| Crystal | Space group | Case | Method | Remark | Surface energy [J/m2] |
|---|---|---|---|---|---|
| TiTaFeCoAs₂ | P2₁/m, #11 | (111) surface plane | r²SCAN | - | 1.6 |
| Sr₃La₅Al₄Hf₄O₂₄ | R3, #146 | (011̄2) surface plane | r²SCAN | - | 1.3 |
| pyrochlore dysprosium titanate | - | (110) surface plane | r²SCAN | - | 1.3 |
| Ba₂CuGaS₄ | I4̄, #82 | (310) surface plane | r²SCAN | - | 0.5 |
| Sc2Zr3CoNi4Sn5 | C2 | (111) surface | r²SCAN | - | 1.8 |
| ordered BeTe₀.₇₅Se₀.₂₅ | I4̄2m, #121 | (103) surface plane | r2SCAN+rVV10 | - | 0.8 |
| NaSr₅Zn₆O₁₂ | P2₁, #4 | (201̄) surface plane | r²SCAN | - | 1.0 |
| UTe15O48 | R-3 | (02-21) surface | r²SCAN | - | 1.4 |
| Y₅Ir₄Ge₁₀ | P4/mbm, #127 | (210) surface plane | r²SCAN | - | 1.4 |
| Pd₃Ga | P6₃/mmc, #194 | (0001) surface plane | r²SCAN | - | 1.4 |
| MnGe₁₆MoSi₆O₄₈ | P1, #1 | (1̄11) surface plane | r²SCAN | may be polar | 1.2 |
| chalcopyrite-type CuPN₂ | - | (112) surface plane | r²SCAN | may be polar | 1.6 |